DFT results

Compound	Space group	System	Theory	Remark	Result
Ru	P6_3/mmc	ordered Sb-for-Ru substitution (1 per 16 Ru sites), electrically neutral P-6m2 cell of Ru15Sb, tensile test along [0001], fully relaxed apart from the imposed strain	r2SCAN	run without spin, though a magnetic state lies lower at the highest stress	ε_trans along [2-1-10] at ε_axial = +10.9% -2.0 %; ε_trans along [2-1-10] at ε_axial = +12.5% -2.3 %
Ta	Im-3m	under uniaxial tension along [110], all other stress components relaxed	r2SCAN	past the first instability in r2SCAN	ε_trans along [001] at ε_axial = +7.5% -3.9 %
MoP	P-6m2	WC prototype, [0001] tensile loading, all other stresses zero	r2SCAN	past the first instability in r2SCAN	ε_trans along [2-1-10] at ε_axial = +17.5% -5.9 %; ε_trans along [2-1-10] at ε_axial = +20% -6.8 %; ε_trans along [2-1-10] at ε_axial = +22.5% -7.7 %; ε_trans along [2-1-10] at ε_axial = +25% -8.5 %; ε_trans along [2-1-10] at ε_axial = +27.5% -9.2 %; ε_trans along [2-1-10] at ε_axial = +30% -9.9 %
VN	Fm-3m	in tension along [110], other stresses relaxed	r2SCAN	in r2SCAN the structure is unstable, or nearly so, even before it's strained	strain perpendicular to both the pulling direction and [001] at 15% axial extension -6.4 %; strain perpendicular to both the pulling direction and [001] at 17.5% axial extension -6.8 %; strain perpendicular to both the pulling direction and [001] at 20% axial extension -7.2 %; strain perpendicular to both the pulling direction and [001] at 22.5% axial extension -7.4 %; strain perpendicular to both the pulling direction and [001] at 25% axial extension -7.4 %; strain perpendicular to both the pulling direction and [001] at 27.5% axial extension -7.4 %
CoAl	Pm-3m	under uniaxial tension along [100], all other stress components relaxed	r2SCAN	run without spin, though a magnetic state lies lower at the highest stress; past the first instability in r2SCAN	ε_trans along [010] at ε_axial = +27.5% -7.6 %; ε_trans along [010] at ε_axial = +30% -8.1 %; ε_trans along [010] at ε_axial = +32.5% -8.6 %; ε_trans along [010] at ε_axial = +35% -8.9 %; ε_trans along [010] at ε_axial = +37.5% -9.3 %; ε_trans along [010] at ε_axial = +40% -9.6 %